DFT results

Formula	Case	Theory	Remark	Result
clean Cu(111) surface	reaction [C6H6N]* + HfCp2Cl2 → Cl* + [C6H6N]Hf(C5H5)2Cl (HfCp2Cl2 = dichlorobis(cyclopentadienyl)hafnium) at a full inhibitor layer of aniline (bound by aniline → C6H6N* + ½ H2; 5.4 per nm²), less one molecule per cell,, at a gas pressure of 10 Pa, in a 1.48 nm² simulation cell	transition-state theory on rev-vdW-DF2//r2SCAN+rVV10	not checked against measurements; a surface atom is drawn up, over an unknown barrier; with estimated vibrations	Arrhenius activation energy of desorption of the gaseous product (250 °C) 1.16 eV; log10 of the rate constant of desorption of the gaseous product in s⁻¹ (250 °C) 7.5
amorphous In-Ga-Zn oxide (In:Ga:Zn = 1:3:6)	Ga atom (bonded to 4 O at 1.84 to 1.89 Å), defect-free, quenched sample 4	r2SCAN with semicore states	such values missed their lab check; a learned potential made the glass	quadrupole coupling C_Q of ⁷¹Ga -8.3 MHz
gaseous Si(NHSiMe3)	name: (trimethylsilylamido)silicon	ωB97X-D3(BJ)	-	Hirshfeld charge on the central Si atom 0.08 e; Hirshfeld charge on the trimethylsilylamido ligand -0.08 e; Hirshfeld spin population on the central Si atom 0.86; Hirshfeld spin population on the trimethylsilylamido ligand 0.14
the reaction AlH3F* + TiF3* → TiHF3* + AlH2F* on Al-terminated Al3Ti(110)	-	optB88-vdW//rev-vdW-DF2	the same calculation in rev-vdW-DF2 missed its lab check	activation barrier from the separately adsorbed reactants 0.31 eV
InMe3 adsorbed on fluorinated monoclinic HfO2(-111), with 18.3 F per nm²	adsorbed as the whole molecule, 0.76 per square nanometre	HSE06-D3//r2SCAN+rVV10	not checked against measurements; partly dissociated, with a bond stretched by over 18%; the surface is metastable, as it has a lower form; at best metastable, as a reacted form is lower in r2SCAN+rVV10; a bond of the surface opens	adsorption energy (negative if bound) -1.05 eV
amorphous 5:1:3 indium-gallium-zinc oxide	O atom (bonded to 2 In and 1 Zn; to 3 In and 1 Zn without the defect; 2.76 Å from the defect) at an O vacancy (charge +2; the missing O was bonded to 3 In; nearest metals In at 2.3 Å, In at 2.6 Å, In at 2.6 Å, Zn at 2.9 Å and In at 2.9 Å)	HSE06 on r2SCAN geometries	such values missed their lab check; a learned potential made the glass	quadrupole coupling C_Q of ¹⁷O 4.31 MHz
gaseous HfCl3(OH)⁻	doublet, anion of: trichloro(hydroxo)hafnium	ωB97X-D3(BJ)	-	highest Hirshfeld spin population on one Cl atom 0.04; Hirshfeld spin population on the hydroxo ligand 0.03
bare Ru(0001)	F atom (bonded to 3 Ru of the surface; one of 3 alike) of reacted ClF3 (split into Cl (on Ru) and 3 × F (on Ru)), coverage 0.99 per nm²	r2SCAN on r2SCAN+rVV10 geometries	other products may be lower	Bader charge of F (ground state) -0.65 e; Bader charge of F (with the core hole, counting its charge) -0.05 e; adsorbate's gain of Bader electrons with the core hole (which overstates the charge transfer) 0.43; range of the initial-state F 1s shifts over the like atoms (highest less lowest) 0.06 eV